Computed values

1. one Cl atom on free-standing monolayer 1H-WS2 with one S vacancy in the upper face: transition-state theory on RPBE-D3(0) on r²SCAN+rVV10 geometries (remark: not checked against measurements; bonds of the sheet break open; the atom probably desorbs more easily than it passes; rough, by a factor of ten or more; no tunnelling) log10 of the barrier-crossing rate through the sheet in s⁻¹, guest landed from above, 25 °C -115.9, log10 of the barrier-crossing rate through the sheet in s⁻¹, guest landed from above, 400 °C -44.2
2. single O atom on free-standing 1H-WSe2 (monolayer), two Se vacancies, one per face, at the shortest possible distance: transition-state theory on r²SCAN+rVV10 (remark: not checked against measurements; bonds of the sheet break open; only between two bound sites, not for getting free; assumes that the spin changes freely; leaving the opening costs more; rough, by a factor of ten or more; no tunnelling) decimal logarithm of the 25 °C crossing rate in s⁻¹ over the through-sheet barrier from the as-landed state -13.2, log₁₀ of the TST pre-exponential factor in s⁻¹ for through-sheet crossing from the landing site, 25 °C 13.4, decimal logarithm of the 400 °C crossing rate in s⁻¹ over the through-sheet barrier from the as-landed state 1.5, log₁₀ of the TST pre-exponential factor in s⁻¹ for through-sheet crossing from the landing site, 400 °C 13.3
3. one Ne atom on free-standing monolayer 1H-MoS2 with a vacancy of one Mo and all its six S neighbours: transition-state theory on HSE06-D3(BJ) on r²SCAN+rVV10 geometries (remark: not checked against measurements; the empty opening is metastable; rough, by a factor of ten or more; no tunnelling) log10 of the crossing frequency in s⁻¹ through a single pore from the gas at 1 bar, 25 °C 0.3, log10 of the crossing frequency in s⁻¹ through a single pore from the gas at 1 bar, 400 °C 4.0
4. one Si atom on free-standing monolayer 1H-WS2 with two S vacancies, one in each face and as close as they can be: transition-state theory on r²SCAN+rVV10 (remark: not checked against measurements; bonds of the sheet break open; rough, by a factor of ten or more; no tunnelling) decimal logarithm of the 25 °C crossing rate in s⁻¹ over the through-sheet barrier from the as-landed state -36.9, log₁₀ of the TST pre-exponential factor in s⁻¹ for through-sheet crossing from the landing site, 25 °C 12.8, decimal logarithm of the 400 °C crossing rate in s⁻¹ over the through-sheet barrier from the as-landed state -9.2, log₁₀ of the TST pre-exponential factor in s⁻¹ for through-sheet crossing from the landing site, 400 °C 12.8